DFT results

| Formula | Functional | Length of the Ta–H bond in the adsorbed state [Å] | Maximum C-C bond length within the adsorbate [Å] |
|---|---|---|---|
| Ta(CH3C(CH2)CH3)Br4 surface species on the Al-terminated (110) facet of Al3Ta | rev-vdW-DF2 | 2.22 | 1.56 |